Calculations on the neutral Zr vacancy (VZr) in hafnium zirconium carbide Hf2ZrC3 [P-3m1, no. 164] (cell size N_atoms = 36) with DFT-PBEsol yield a density of states N(E) averaged over approximately EF ± 0.4 eV of 0.298 states/eV per atom.
Calculations on a Ca-on-Mg substitution (CaMg) in magnesium cobalt phosphide MgCo2P2 [I4/mmm, no. 139] (site fraction 1/5) with DFT-r2SCAN yield a cell parameter a of 3.740 angstrom, a unit cell dimension c of 9.105 angstrom, an average distance from the dopant site to its 16 nearest neighbors of 2.926 angstrom and a ΔV_atom/V_atom of 1.744 %.
Calculations on an I-on-Cl substitution (ICl) in ordered LiCl0.5Br0.5 [I-42d, no. 122] (site fraction 1/8) with DFT-HSE06 yield a calculated max. energy gap near EF of 5.717 eV and a calculated occupied-unoccupied gap of 5.717 eV.
Calculations on Sn substituting for Ge (9-fold site) in Y5Ge6 [Cmmm] (1 in 18) with DFT (LDA) (remark: doubtful: it includes the strain energy of another functional's geometry) yield a ΔE_sub of 0.48 eV.
Calculations on the hafnium nickel telluride HfNi2Te3 [C2/m, no. 12] with DFT-PBEsol yield a formation energy of -0.46 eV per atom.
Calculations on neutral interstitial F (F_i) in CoCdC2O6 [R-3, no. 148] (cell size N_atoms = 40) with DFT-r2SCAN yield a total magnetic moment per cell of 13 Bohr magnetons and a maximum atom-resolved spin moment of 2.802 Bohr magnetons.
With DFT-HSE06, we obtain for a neutral Ge-on-Sn antisite defect (GeSn) (site 1 of 6) in tin germanide Sn3Ge4 [Cm, no. 8] (42-atom simulation cell, Sn-rich chemical potentials) (remark: doubtful: it includes the strain energy of another functional's geometry) a formation enthalpy of -0.05 eV.
Calculations on neutral interstitial O (O_i) in zirconium aluminum nitride Zr4AlN2 [Cmcm, no. 63] (cell size N_atoms = 28) with HSEsol yield a density of states N(E) averaged over approximately EF ± 0.4 eV of 0.305 states/eV per atom.
Calculations on a Zn-on-Ni substitution (ZnNi) in intermetallic NiAl3 [Pmmm, no. 47] (site fraction 1/8) with BEEF-vdW (remark: doubtful: it includes the strain energy of another functional's geometry) yield a ΔE_sub of 1.22 eV.
Calculations on the sodium lithium rhenium iodide NaLiReI6 [P312, no. 149] with BEEF-vdW (remark: not the ground state; doubtful) yield a directional harmonic mean hole mass ⟨1/mh*⟩⁻¹ of 1.343 m_0.
With DFT-PBEsol, we obtain for the yttrium silver aluminum germanide Y3AgAl3Ge2 [P-62m, no. 189] a density of states N(E) averaged over approximately EF ± 0.2 eV of 0.450 states/eV per atom, an isotropic shear modulus μ (Hill approximation) of 51.41 GPa, a VRH-averaged elastic modulus E of 129.2 GPa, a second-order elastic constant C11 of 135.7 GPa, a second-order elastic constant C12 of 64.07 GPa and a second-order elastic constant C13 of 58.29 GPa.
With DFT (LDA), we obtain for Bi3SbTe6 [P2_1/m, no. 11] an electron effective mass of 0.13 m_0.
Calculations on intermetallic Pt3Sn4 [C2/m, no. 12] with DFT-PBEsol yield a density of states N(E) averaged over approximately EF ± 0.2 eV of 0.322 states/eV per atom.
With DFT-PBEsol, we obtain for the neutral Te vacancy (VTe) in TeSe5 [C2, no. 5] (cell size N_atoms = 36) (remark: doubtful) a total magnetic moment per cell of 0.289 Bohr magnetons and a maximum atom-resolved spin moment of 0.048 Bohr magnetons.
With DFT-r2SCAN, we obtain for Zr6NbAu [C2/m] a cell parameter a of 6.724 angstrom, a b of 6.723 angstrom and a unit cell dimension c of 8.313 angstrom.
Calculations on the neutral C vacancy (VC) in CrRbC2O6 [R-3, no. 148] (cell size N_atoms = 40) with DFT-HSE06 yield a calculated occupied-unoccupied gap of 0.493 eV, a total magnetic moment per cell of 8 Bohr magnetons and a maximum atom-resolved spin moment of 2.631 Bohr magnetons.
Calculations on a (110)-oriented surface of GaInNAs [Pmc2_1, no. 26] (t_film = 9.9 Å) with DFT-r2SCAN yield a surface energy of 0.69 J/m².
With mBEEF, we obtain for a Pd-on-Ta substitution (PdTa) in zinc tantalum oxide Zn3Ta2O8 [C2/c, no. 15] (site fraction 1/4) a total magnetic moment per cell of 1 Bohr magnetons and a maximum atom-resolved spin moment of 0.450 Bohr magnetons.
Calculations on an Ag-on-Pd substitution (AgPd) in sodium palladium hydride Na2PdH4 [I4/mmm, no. 139] (site fraction 1/4) with WC yield a calculated max. energy gap near EF of 1.508 eV and a calculated occupied-unoccupied gap of 0.000 eV.
With HSE12, we obtain for the (001) surface of tetragonal YNbO4 [I41/a] (5.4 Å film) (remark: doubtful: it includes the strain energy of another functional's geometry) a surface energy of 0.85 J/m².
Calculations on the platinum palladium boride Pt2PdB [Cmcm, no. 63] with MACE-MPA-0 (machine-learned potential) yield a B0 of 213 GPa.
With DFT-PBEsol, we obtain for a (001)-oriented surface of CoPS [P2_1/c, no. 14] (t_film = 13.3 Å) an E_vac − EF of 4.93 eV.
Calculations on a Zn-on-Au substitution (ZnAu) in intermetallic AuInSn [P6_3mc, no. 186] (site fraction 1/8) with DFT-PBEsol yield a density of states N(E) averaged over approximately EF ± 0.4 eV of 0.396 states/eV per atom.
With EV93, we obtain for a neutral Mo vacancy (6-fold site) in ZrMoN2 [P31m] (36-atom cell) a calculated occupied-unoccupied gap of 0.000 eV.
As measured, Tl2Au4S3 (phase not stated) has a band gap of 1.63 eV (direct). With PBE0, we obtain for the thallium gold sulfide Tl2Au4S3 [Pmmn, no. 59] a calculated max. energy gap near EF of 2.277 eV and a calculated occupied-unoccupied gap of 2.277 eV.
Calculations on Al2Ge2O7 [Fd-3m] with DFT-HSE06 yield a mass density of 5.133 g/cc, a nearest-neighbor distance averaged over all atoms of 1.888 angstrom, a cell parameter a of 9.304 angstrom and a mean separation ⟨d⟩ between aluminum and its 2 closest neighbors of 2.014 angstrom.
With DFT (LDA), we obtain for the titanium niobium aluminum carbide TiNb7Al4C4 [P3m1, no. 156] a formation energy of -0.62 eV per atom.
With DFT-PBEsol, we obtain for the silver gold tin antimonide AgAuSn2Sb2 [Pca2_1, no. 29] a density of states N(E) averaged over approximately EF ± 0.4 eV of 0.369 states/eV per atom.
Calculations on the (010) surface of SiGe [Cm] (3.9 Å film, hydrogen-capped) with WC yield an IP of 4.88 eV.
Calculations on the lanthanum aluminum silicide La2AlSi [Pmc2_1, no. 26] with r²SCAN+rVV10+SOC yield a density of states N(E) averaged over approximately EF ± 0.2 eV of 0.906 states/eV per atom.
With r²SCAN+D3(BJ), we obtain for a 2D slab of Sn3TaS6Se2 [Pm, no. 6] (2-layer slab) a density of states N(E) averaged over approximately EF ± 0.2 eV of 0.144 states/eV per atom.
With DFT-r2SCAN, we obtain for ZrCaAsPO8 [Cm, no. 8] (remark: doubtful) a directional harmonic mean hole mass ⟨1/mh*⟩⁻¹ of 3.081 m_0.